Simulation summary

- tetragonal TaMn6RuAs2 (#99): r²SCAN (remark: the magnetic order is undecided) maximum local magnetic moment 3.82 Bohr magnetons, net magnetization 0.04 T, absolute spin polarisation at the Fermi level 9 %, magnetic energy difference ΔE = E_other − EFM (lowest-energy other order) -195 meV per magnetic atom
- monoclinic BaSe2 (#15): r2SCAN+rVV10 elastic shear modulus 13 GPa, Young modulus 35 GPa
- rhombohedral Ni3Al2Te2 (#166): PBEsol bulk modulus 59 GPa
- Hf5TaC4 (C2/m), (001) surface: r²SCAN work function Φ 3.28 eV
- rhombohedral CaLaSi2Te6 (#146): r2SCAN+rVV10 elastic shear modulus 7 GPa, Young modulus 19 GPa
- monoclinic Cs4Ni2Te5S (#5), (31-1) facet: HSE06, as a correction to r2SCAN+rVV10 (remark: about 0.5 eV more on a face of like energy) IP (HSE06) 3.93 eV, depth of the HSE06 conduction band edge below the vacuum level at the most stable surface 2.71 eV
- monoclinic Nb4Fe5Ni2Si (#12), (11-1) facet: r²SCAN surface energy 2.64 J m⁻²
- trigonal In2SiF6 (#164): r²SCAN atomic volume 15.5 Å3/atom